When a free-standing (001) slab of tetragonal (P42/nmc) HfO$_{2}$ with 6 cation layers (indexed on a 3.6 × 3.6 × 5.2 Å cell, with 1 NH3 taken up on each face per 25 Å² cell) is calculated with r²SCAN+rVV10 (remark: not checked against measurements), the bulk energy of the parent phase with respect to monoclinic P21/c bulk is 127.8 meV per cation.
We ran r²SCAN on r²SCAN+rVV10 geometries on an isolated slab with 8 metal-atom layers built from bulk ferroelectric Pca21 Hf$_{0.5}$Zr$_{0.5}$O$_{2}$ in the (101) orientation (polar axis c, Hf and Zr in alternate planes, 1×2 cell, with 3 × (F⁻ added on the positive face and O replaced by F on the negative face) per 74 Å² cell) (remark: not checked against measurements) and found that its bulk energy of the parent phase with respect to monoclinic P21/c bulk is 54.6 meV per cation and its vacuum level on the side the polarization points toward minus that on the opposite side is 0.32 eV.
When a free-standing (001) film of 6 cation layers cut from polar orthorhombic (Pca21) ZrO2 (polar axis c, with 1 × (3 O replaced by 2 N) on each face per 27 Å² cell, faces named by its polarization as cut) is calculated with r²SCAN+rVV10 (remark: not checked against measurements), the bulk energy of the parent phase with respect to monoclinic P21/c bulk is 34.8 meV per cation.